Calculated properties

PET-OMat-S (machine-learned potential) gives Sc1 Sn4 Ti1 Zr4 (P4/m) a G$_{VRH}$ of 56.76 GPa, a Young's modulus (Voigt–Reuss–Hill average) of 142.9 GPa, a c$_{11}$ of 164.8 GPa, a c$_{12}$ of 64.74 GPa, a c$_{13}$ of 71.42 GPa and a c$_{33}$ of 146.1 GPa.
HSE12 predicts that Pb3 Pd1 Sr1 (I4mm) has a G$_{VRH}$ of 10.37 GPa, a Young's modulus (Voigt–Reuss–Hill average) of 29.17 GPa, a c$_{11}$ of 60.50 GPa, a c$_{12}$ of 45.86 GPa, a c$_{13}$ of 45.90 GPa and a c$_{33}$ of 69.94 GPa.
PBEsol predicts that Au1 La1 Pb1 (P6$_{3}$mc) has a G$_{VRH}$ of 35.91 GPa, a Young's modulus (Voigt–Reuss–Hill average) of 92.27 GPa, a c$_{11}$ of 130.2 GPa, a c$_{12}$ of 72.05 GPa, a c$_{13}$ of 42.26 GPa and a c$_{33}$ of 91.26 GPa.
optB88-vdW gives K2 O7 Sb2 Sr1 (I4/mmm) a G$_{VRH}$ of 51.55 GPa, a Young's modulus (Voigt–Reuss–Hill average) of 129.3 GPa, a c$_{11}$ of 208.1 GPa, a c$_{12}$ of 39.75 GPa, a c$_{13}$ of 40.87 GPa and a c$_{33}$ of 142.3 GPa.
EAM (force field) predicts that Al3 Co2 Fe7 (Cm) has a G$_{VRH}$ of 71.31 GPa, a Young's modulus (Voigt–Reuss–Hill average) of 183.2 GPa, a ΔE relative to the Immm ordered structure (67% unlike pairs) of -11.49 meV atom⁻¹, a Voigt-Reuss-Hill Poisson ratio ν$_{VRH}$ of 0.285, a polycrystalline P-wave velocity of 5.994 km s⁻¹ and an aggregate shear-wave velocity V$_{S}$ of 3.289 km s⁻¹.
PET-MAD-S 1.6 (machine-learned potential) gives CsKIn2Pb2 (P4mm) a G$_{VRH}$ of 7.56 GPa, a Young's modulus (Voigt–Reuss–Hill average) of 19.72 GPa, a c$_{11}$ of 37.84 GPa, a c$_{12}$ of 11.64 GPa, a c$_{13}$ of 9.68 GPa and a c$_{33}$ of 20.38 GPa.
r2SCAN gives As3 B4 P1 (P-43m) a G$_{VRH}$ of 145.1 GPa, a Young's modulus (Voigt–Reuss–Hill average) of 328.7 GPa, a c$_{11}$ of 306.9 GPa, a c$_{12}$ of 70.23 GPa and a c$_{44}$ of 166.3 GPa.
PET-OMat-S (machine-learned potential) predicts that Ag2 Cs2 Hf1 Se4 (C222) has a G$_{VRH}$ of 10.40 GPa, a Young's modulus (Voigt–Reuss–Hill average) of 26.36 GPa, a Voigt-Reuss-Hill Poisson ratio ν$_{VRH}$ of 0.267, a polycrystalline P-wave velocity of 2.459 km s⁻¹, an aggregate shear-wave velocity V$_{S}$ of 1.386 km s⁻¹ and an elastic Debye temperature θ$_{D}$ of 142.8 K.
PET-OMat-S (machine-learned potential) predicts that Ge1 Pt1 Si1 Ti1 (P4mm) has a G$_{VRH}$ of 28.60 GPa, a Young's modulus (Voigt–Reuss–Hill average) of 80.19 GPa, a c$_{11}$ of 134.8 GPa, a c$_{12}$ of 133.2 GPa, a c$_{13}$ of 118.8 GPa and a c$_{33}$ of 250.3 GPa.
PET-MAD-S 1.6 (machine-learned potential) gives Li1 Mg1 Rb1 Te2 (I-4m2) a G$_{VRH}$ of 10.50 GPa, a Young's modulus (Voigt–Reuss–Hill average) of 26.61 GPa, a c$_{11}$ of 46.29 GPa, a c$_{12}$ of 6.13 GPa, a c$_{13}$ of 8.82 GPa and a c$_{33}$ of 32.69 GPa.
r2SCAN gives Ag2 S2 Sr1 (I4/mmm) a G$_{VRH}$ of 17.55 GPa, a Young's modulus (Voigt–Reuss–Hill average) of 48.30 GPa, a c$_{11}$ of 110.8 GPa, a c$_{12}$ of 45.34 GPa and a c$_{13}$ of 39.28 GPa.
MACE-MPA-0 (machine-learned potential) predicts that In2CoNi9 (P4/mmm) has a G$_{VRH}$ of 76.99 GPa, a Young's modulus (Voigt–Reuss–Hill average) of 200.3 GPa, a c$_{11}$ of 242.2 GPa, a c$_{12}$ of 129.4 GPa, a c$_{13}$ of 137.3 GPa and a c$_{33}$ of 218.1 GPa.
PET-OMat-S (machine-learned potential) gives Ba3 Fe2 Nb1 S9 (P-3m1) a G$_{VRH}$ of 21.24 GPa, a Young's modulus (Voigt–Reuss–Hill average) of 56.99 GPa, a c$_{11}$ of 99.60 GPa, a c$_{12}$ of 44.72 GPa, a c$_{13}$ of 37.77 GPa and a c$_{33}$ of 99.94 GPa.
EAM (force field) predicts that CoNiCu6 (P4/mmm) has a G$_{VRH}$ of 58.48 GPa, a Young's modulus (Voigt–Reuss–Hill average) of 152.7 GPa, a c$_{11}$ of 230.5 GPa, a c$_{12}$ of 52.14 GPa, a c$_{13}$ of 110.1 GPa and a c$_{33}$ of 172.3 GPa.
PET-OMat-S (machine-learned potential) gives Al2 Pt1 Sr1 (P2$_{1}$/m) (fixed SrFeAl$_{2}$ cell) a G$_{VRH}$ of 38.31 GPa, a Young's modulus (Voigt–Reuss–Hill average) of 99.10 GPa, a Voigt-Reuss-Hill Poisson ratio ν$_{VRH}$ of 0.293, a polycrystalline P-wave velocity of 4.474 km s⁻¹, an aggregate shear-wave velocity V$_{S}$ of 2.420 km s⁻¹ and an elastic Debye temperature θ$_{D}$ of 289.8 K.
r2SCAN predicts that Ce1 Cs2 I6 (P-3m1) has a G$_{VRH}$ of 3.45 GPa, a Young's modulus (Voigt–Reuss–Hill average) of 9.26 GPa, a c$_{11}$ of 19.57 GPa, a c$_{12}$ of 6.92 GPa and a c$_{13}$ of 4.61 GPa.